DFT results

At the HSE06 ΔSCF on r²SCAN+rVV10 geometries level, a surface Al atom (bonded to 3 N, and to Br of the adsorbate; 0.1 Å below the adsorbate-free surface's top heavy atom) beside intact adsorbed HBr on clean AlN(10-10) (coverage 1.08 per nm²) (remark: its lab check passed, but had no case like this; at best metastable, as a reacted form is lower) shows an Al 2p3/2 relative binding energy (substrate line set to zero) of 0.72 eV.
According to RPBE ΔSCF on r²SCAN+rVV10 geometries, a surface Al atom (bonded to 6 Ni and Al, and to 2 F of the adsorbate; 0.3 Å above the adsorbate-free surface's top heavy atom) beside reacted SF4 (split into S (on Al and Ni), 2 × F (on Al and Ni) and 2 × F (on Al)) on clean NiAl(110) (coverage 1.08 per nm²) (remark: its lab check passed, but had no case like this; other products may be lower) has an Al 2p3/2 relative binding energy (substrate line set to zero) of 0.93 eV.
At the PBEsol ΔSCF on r²SCAN+rVV10 geometries level, a surface Al atom (bonded to 4 O, and to O of the adsorbate; 2.4 Å below the adsorbate-free surface's top heavy atom) beside reacted atomic O (turned into HO2 (with OH from the slab, on Al)) on a-Al2O3 (7.2 OH/nm²) (coverage 0.90 per nm²) (remark: one small patch, and a learned potential made the glass; the surface is metastable, as it has a lower form; other products may be lower) shows an Al 2p3/2 relative binding energy (substrate line set to zero) of 0.64 eV.
At the r²SCAN ΔSCF on r²SCAN+rVV10 geometries level, an Al atom (bonded to 2 C and Cl, and to O of the surface) of intact adsorbed AlMe2Cl on bare monoclinic-phase HfO2 (-111) substrate (coverage 0.76 per nm²) (remark: not checked against measurements) shows an Al 2p3/2 binding energy shift relative to Al bonded to 2 C and Cl in gas-phase AlMe2Cl of -2.01 eV, an initial-state part of the Al 2p3/2 shift (relative to Al bonded to 2 C and Cl in gaseous AlMe2Cl) of -0.64 eV and a final-state (screening) part of the Al 2p3/2 shift (relative to Al bonded to 2 C and Cl in gaseous AlMe2Cl) of -1.37 eV.
According to RPBE ΔSCF on r²SCAN+rVV10 geometries, an Al atom (bonded to 3 Br) of gaseous aluminium tribromide (AlBr3) (isolated molecule) (remark: its lab check passed, but lacked some of these elements) has an Al 2p3/2 core-level shift with respect to Al bound to 3 Cl atoms in gaseous AlCl3 of -0.42 eV.
At the RPBE ΔSCF on r²SCAN+rVV10 geometries level, a surface Al atom (bonded to 6 Ru and Al, and to O of the adsorbate; 0.2 Å above the adsorbate-free surface's top heavy atom) beside reacted RuO4 (split into O2Ru (on Al and Ru) and 2 × O (on Al and Ru)) on clean RuAl(110) (coverage 1.00 per nm²) (remark: its lab check passed, but had no case like this; other products may be lower) shows an Al 2p3/2 relative binding energy (substrate line set to zero) of 0.47 eV.
According to PBEsol ΔSCF on r²SCAN+rVV10 geometries, an Al atom (in CH3Al; bonded to C, and to 3 Ru of the surface) of reacted AlMe2Cl (split into CH3Al (on Ru), CH3 (on Ru) and Cl (on Ru)) on bare (0001)-oriented ruthenium surface (coverage 0.99 per nm²) (remark: not checked against measurements; other products may be lower) has an Al 2p3/2 core-electron binding energy shift (ΔCEBE) relative to Al attached to 2 C and Cl in an isolated (CH3)2AlCl molecule, once the adsorbate-free surface's work function is added of -2.91 eV.
At the r²SCAN ΔSCF on r²SCAN+rVV10 geometries level, an Al atom (in AlCl2; bonded to 2 Cl, and to 2 O of the surface) of the adsorbed product of the step O-H* + AlCl3 → O-AlCl2* + HCl on a-SiO2 (4.1 OH/nm²) (coverage 0.69 per nm²) (remark: not checked against measurements; one small patch, and a learned potential made the glass; the surface is metastable, as it has a lower form; the product may have lower forms) shows an Al 2p3/2 core-level shift with respect to Al bound to 3 Cl atoms in gaseous AlCl3 of -1.81 eV, an Al 2p3/2 binding-energy shift excluding final-state relaxation, relative to Al coordinated to 3 Cl in gaseous AlCl3 of -1.23 eV and an Al 2p3/2 BE shift due to final-state effects, referenced to Al with 3 bonded Cl neighbors in AlCl3 vapor of -0.58 eV.